First-principles data

We ran HSE06 on ZrSrF6 [Fm-3m] and found that its calculated smallest direct gap is 9.323 eV.

When Zn2MgCa3N2As2 [Pm] is calculated with BLYP, the calculated band gap is 0.53 eV.

We ran HSE06 on Sc4CdCu2Zn [R-3m] (+0.75% biaxial strain in the (0001) plane) and found that its density of states within about 0.2 eV of the Fermi level is 0.572 states/eV per atom, its energy relative to the unstrained cell is 1.244 meV/atom and its mean in-plane stress, positive in tension is 1.330 GPa.

We ran GFN1-xTB (tight binding) on WMoS4 [P-6m2] (remark: doubtful: it relaxed to a cell whose proportions differ from the given one's by over 8%) and found that its elastic constant C33 is 86.15 GPa, its elastic constant C44 is 9.74 GPa and its Poisson's ratio (Hill average) is 0.278.

When Cd2SrK2Te4 [C2/m] is calculated with mBEEF (remark: doubtful), the mean electron effective mass is 0.31 electron masses.

When ScLiK2Br6 [I4/m] (+0.75% biaxial strain in the (001) plane) is calculated with PBEsol, the energy relative to the unstrained cell is 0.194 meV/atom and the mean in-plane stress, positive in tension is 0.232 GPa.

When InIr4Ca2Si3 [P-4m2] is calculated with HSE06, the density of states within about 0.2 eV of the Fermi level is 0.285 states/eV per atom, the shear modulus (Hill average) is 51.66 GPa, the Young's modulus (Hill average) is 139.7 GPa, the elastic constant C11 is 215.0 GPa, the elastic constant C12 is 128.2 GPa and the elastic constant C13 is 125.4 GPa.

We ran MEAM (force field) on Cr8Co [I4/mmm] and found that its elastic constant C44 is 106.9 GPa, its Poisson's ratio (Hill average) is 0.266, its longitudinal speed of sound in a polycrystal is 6.610 km/s, its transverse speed of sound in a polycrystal is 3.730 km/s and its elastic Debye temperature is 543.5 K.

When Fr3RbCu4 [Pmmm] is calculated with r²SCAN, the volume is 40.0 Å³ per atom.

We ran HSE06 on AlAuTi [P63/mmc] (-1.5% biaxial strain in the (10-10) plane) and found that its density of states within about 0.2 eV of the Fermi level is 0.604 states/eV per atom, its energy relative to the unstrained cell is 6.118 meV/atom and its mean in-plane stress, positive in tension is -3.951 GPa.

When Au2Rh2Pb4CN [I4/mmm] is calculated with r²SCAN, the formation energy is 0.38 eV per atom.

When InPt6Cr [P4/mmm] is calculated with OFR2 (remark: doubtful: it includes the strain energy of another functional's geometry), the formation energy is -0.33 eV per atom.

When SeOCl2 [P21/m] (at 1.5 GPa) is calculated with HSEsol, the calculated smallest direct gap is 4.160 eV and the median energy of the optical transitions is 7.023 eV.

We ran r²SCAN on Ga3Co2Mn [P4/mmm] and found that its transverse speed of sound in a polycrystal is 2.841 km/s and its elastic Debye temperature is 409.1 K.

We ran LDA on InGa2Al3Sb6 [R3] and found that its formation energy is -0.13 eV per atom.

When CsK2Ag3C6 [C2/m] is calculated with EV93, the hole mass (harmonic mean over directions) is 1.153 m_e.

We ran LDA on CoFeTaTi [F-43m] (-3% biaxial strain in the (001) plane) and found that its volume is 12.7 Å³ per atom.

We ran PET-OMat-S (machine-learned potential) on InTa7 [Cmmm] and found that its volume is 18.7 Å³ per atom.

When Pt3SnTe8 [P2/m] (-1.5% biaxial strain in the (010) plane) is calculated with r²SCAN, the lattice constant a is 6.943 Å, the lattice constant b is 4.099 Å, the lattice constant c is 11.50 Å, the density is 8.754 g/cm³, the mean distance to the nearest neighbour is 2.721 Å and the shortest distance from Sn to its first shell of neighbours is 2.891 Å.

We ran HSE06 on Al2Ga3P4As [R3m] (+0.5% biaxial strain in the (0001) plane) and found that its calculated smallest direct gap is 2.354 eV.

We ran SevenNet-l3i5 (machine-learned potential) on PdSrF6 [R-3] and found that its formation energy is -2.34 eV per atom.

When LiZrRhPb [F-43m] is calculated with RPA@r2SCAN, the formation energy is -0.59 eV per atom.

When SnPtSr [P213] is calculated with LDA (remark: doubtful: it includes the strain energy of another functional's geometry), the formation energy is -0.78 eV per atom.

When Cu3AsS4 [P-43m] (-1% biaxial strain in the (111) plane) is calculated with PET-MAD-S 1.6 (machine-learned potential), the energy relative to the unstrained cell is 1.571 meV/atom and the mean in-plane stress, positive in tension is -1.464 GPa.